Simulation summary

With PBEsol on HSE06 geometries, we obtain for P on N's site next to P on N's site in wurtzite GaN (P63mc) (charge +1, spin 1/2, about Cs symmetry, nucleus: Ga with 2 N at 1.87 Å and 2 P at 2.23 Å, 2.23 Å from the atom with the most spin) (remark: this charge is never the stable one; the sign means little, as η is near 1) a ⁶⁹Ga quadrupolar coupling constant CQ of 31.1 MHz. With HSE06, we obtain for the complex formed by aluminum incorporated on the gallium sublattice and lithium incorporated on the gallium sublattice in beta-Ga2O3 (C2/m) (charge -1, spin 1/2, on the Ga site with 4 O at a mean 1.84 Å and the Ga site with 6 O at a mean 2.00 Å, about C1 symmetry, nucleus: Ga with 6 O at 1.93 to 2.09 Å, 2.01 Å from the atom with the most spin) a ⁶⁹Ga quadrupolar coupling constant CQ of 13.2 MHz, a quadrupole asymmetry parameter of 0.24, a Voronoi atomic spin population ρ of -0.007 electrons, a s contribution to the site's PAW-sphere spin magnetisation of -0.004 electrons and a Np↑ − Np↓ in the atom's PAW sphere of -0.007 electrons.